{"formula": "C(ads) as an atomic adsorbate on Si-terminated TaSi2(10-12)", "xc": "rev-vdW-DF2", "remark": "the surface itself rearranges", "shortest bond from adsorbate C to surface Si [Å]": 1.83, "shortest bond from adsorbate C to surface Ta [Å]": 2.02}
{"formula": "CCCC(ads) on Al3Sc(111) with Al/Sc termination", "xc": "rev-vdW-DF2", "remark": "this method missed its lab check", "formation energy (against CH4(g) and H2(g)) [eV]": 6.94}
{"formula": "wurtzite ZnO co-doped with Na (25% of cation sites) and Ga (25% of cation sites)", "case": "unstressed, disorder represented by a single Zn24Na12Ga12O48 quasirandom cell", "xc": "DFT-r2SCAN", "remark": "not checked against measurements; the gap is narrow, which makes responses unsure", "longitudinal sound speed along c at open circuit [km/s]": 5.94}
{"formula": "β-trisilicon tetranitride", "sg": "P63/m", "case": "V_{Si}–O_{i}, charge +3, spin 1/2, about C1 symmetry, nucleus: Si with 4 N at 1.72 to 1.83 Å, 2.74 Å from the atom with the most spin", "xc": "DD-PBE0 on HSE06 geometries", "net spin on the atom (in its Voronoi cell) [electrons]": 0.011}